DFT results

formula & space group & system & theory & remark & result & experiment \\
\hline
Hg3 Mg1 Se4 & P-43m & - & LDA & - & bulk modulus B_0 56 GPa & - \\
Pt1 S3 Te1 Zr1 & P3m1 & +1% (0001) biaxial strain, out-of-plane dimension fixed & rVV10 & - & energy relative to the unstrained structure 2.132 meV/atom; average in-plane stress (σ_xx + σ_yy)/2 (tensile > 0) 1.496 GPa & - \\
Al3 As1 Ga1 P3 & R3m & - & r2SCAN & - & computed band-gap energy 1.77 eV & - \\
Cd1 Se2 Te1 Zn2 & Cmc21 & - & r2SCAN & - & computed band-gap energy 1.53 eV & - \\
Al3 N2 P1 & P3m1 & - & r2SCAN & - & N(E) within ~0.4 eV of E_F 0.035 states/eV per atom & - \\
P4 Sc1 Y2 Zr1 & P2/m & - & PET-OMAD-S (machine-learned potential) & without LO-TO splitting & ω_max(Γ) 348 cm^-1 & - \\
β-cristobalite-type GeO2 & I-42d & - & r2SCAN0 & - & computed E_g^dir 7.135 eV & GeO2 (rutile, P42/mnm): band gap = 4.6 eV \\
Sc3GaO & Pm-3m & - & r2SCAN & - & computed band-gap energy 0.00 eV & - \\